Q: What does PBEsol give for AlGa2N3 (space group Cmc21) (-4.5% uniaxial strain along [001])?
A: The mean electron mass is 0.24 electron masses.

Task: estimate the PBEsol result for the indium gallium magnesium sulfide InGaMgS4 (space group R3m).
Answer: mean electron mass 0.20 electron masses